compound & space group & system & method & remark & result \\
\hline
SrTiF5 & C2/c & at 1.5 GPa & r²SCAN+D3(BJ) & - & atomic volume 16 Å^3/atom \\
SrMgO4 & C2 & - & vdW-DF2 & - & atomic volume 13 Å^3/atom \\
ordered Al0.25In0.75S & Pm-3m & - & DFT (LDA) & doubtful & D(E) averaged from about 0.2 eV below to about 0.2 eV above EF 0.439 states/eV per atom \\
In2GaAlAs4 & R3m & - & DFT (r2SCAN) & - & E_f -0.4 eV/atom \\
TaZn3 & P-6m2 & - & DFT-PBEsol & - & atomic volume 15 Å^3/atom \\
B1 hafnium nitride & - & +2.4% strain along the [111] axis, no transverse cell relaxation & DFT-PBEsol & - & D(E) averaged from about 0.2 eV below to about 0.2 eV above EF 0.304 states/eV per atom; mean Fermi speed 10.70 10⁵ m/s; strain energy per atom 8.956 meV atom⁻¹; uniaxial stress (+ tensile, − compressive) 10.48 GPa \\
1T-tin disulfide & - & +1.6% (10-10) biaxial strain & r²SCAN+D3(BJ) & - & atomic volume 24 Å^3/atom \\
ScPdP & F-43m & - & DFT (LDA) & - & atomic volume 17 Å^3/atom \\